Calculated properties

compound	space group	theory	atomic volume [A^3/atom]
orthorhombic Eu1 Ge2 Ru2	Fddd	DFT-r2SCAN	20
tetragonal Mn4 Na3 P4	P4mm	DFT-r2SCAN	20
SrCu2S2	P-3m1	r2SCAN+rVV10	18
RbMn2Be2P3	P4mm	r2SCAN+rVV10	18
orthorhombic Li1 O6 Ta1 W1	Ima2	DFT-PBE	16
orthorhombic Cl3 Hf1 N3 Ti2	Pmmn	DFT-r2SCAN	18
Rb2AgInCl6 double perovskite	-	HSEsol	27
orthorhombic N1 Ru2 Si1 Sm1	Cmcm	DFT-PBE	15
tetragonal As1 H1 La1 Mo1	P4/nmm	DFT-r2SCAN	18
rhombohedral B2 Ir1 Lu1 O6	R-3	DFT-r2SCAN	10
FeRuSi	P3m1	r2SCAN+rVV10	12
LiLuOS	P4/nmm	r2SCAN+rVV10	15
hexagonal Cl3 P1 S1	P6_3mc	r2SCAN+D4	30
hexagonal B1 C1 Li1	P6_3/mmc	r2SCAN+rVV10	8
trigonal Gd1 Ni3 Sn3 Ti2	P3m1	DFT-r2SCAN	19
orthorhombic ordered PbBr0.5Cl1.5	Pmn2_1	r2SCAN+rVV10	27